DFT results

PtNi2CuAl4 in P4mm / MACE-MPA-0 (machine-learned potential) / formation energy per atom -0.6 eV/atom
alpha-AgSbS2 in C2/c, started as C2/c / DFT (LDA) / formation energy per atom -0.3 eV/atom; vs observed: AgSbS2 (phase not stated): formation enthalpy -103 kJ/mol (298 K, EMF)
CoCuAl in I4mm / PET-OMat-S (machine-learned potential) / formation energy per atom -0.2 eV/atom
C15 ZrZn₂ in #227 / MACE-MPA-0 (machine-learned potential) / formation energy per atom -0.3 eV/atom; vs observed: formation enthalpy -148 kJ/mol (298 K)
Ti₂Co₃Ni₂Al₃ in #99 / PET-OMat-S (machine-learned potential) / formation energy per atom -0.5 eV/atom
C₁₄H₁₈Ag₂Cl₄N₂ in #12 / r2SCAN+D3(BJ) / formation energy per atom -0.2 eV/atom
NbAl3 in Pmm2 / DFT-PBEsol / formation energy per atom -0.2 eV/atom; vs observed: NbAl3 (I4/mmm): formation enthalpy -28.4 kcal/mol (298 K)
Pd₇Ge in #225 / PET-OMAD-S (machine-learned potential) / formation energy per atom -0.2 eV/atom